First-principles data

We ran LDA (VWN) on VInTe4 [P2_1/m] (treated as non-magnetic) (remark: doubtful: it includes the strain energy of another functional's geometry) and found that its energy relative to the ferromagnetic start is 8.63 meV per V atom. When WSeTe [P-6m2] is calculated with TPSS (remark: doubtful: it includes the strain energy of another functional's geometry), the formation energy is -0.3 eV/atom.